First-principles data

Compound & Case & Functional & Remark & Isotropic ⁶⁹Ga hyperfine coupling [MHz] & Principal ⁶⁹Ga hyperfine value (smallest in size) [MHz] & Principal ⁶⁹Ga hyperfine value (middle in size) [MHz] & Principal ⁶⁹Ga hyperfine value (largest in size) [MHz] \\
\hline
amorphous Ga2O3 & Ga atom (neighbours O at 1.88, 1.90, 1.92 and 2.29 Å; nearest metal Ga at 2.63 Å; 2.8 Å from the defect) with the most spin in its sphere at an O vacancy holding one H (charge 0; as H on metal; the missing O was bonded to 3 Ga; nearest metals Ga at 1.7 Å, Ga at 1.9 Å, Ga at 2.1 Å, Ga at 2.8 Å and Ga at 3.1 Å) & LAK on r²SCAN geometries & not checked against measurements; a learned potential made the glass; the isotropic part lacks core polarization; this form is never the stable one in HSE06 & 2517 & 2458 & 2463 & 2630 \\
a-InGaZnO$_4$ obtained at a quenching rate of 3 K ps⁻¹ & Ga atom (neighbours O at 1.81, 1.88, 1.90 and 1.90 Å; nearest metal Ga at 3.08 Å; 2.2 Å from the defect) at interstitial H (charge 0; as H on metal; nearest metals Zn at 1.7 Å, Ga at 2.2 Å, Ga at 2.7 Å, In at 2.9 Å and Zn at 3.2 Å) & DFT-r2SCAN & a learned potential made the glass; this method's Ga and In couplings were 30 to 70% too small in two measured radicals; the isotropic part lacks core polarization; this form is never the stable one in HSE06 & -66.1 & -63.4 & -67.2 & -67.9 \\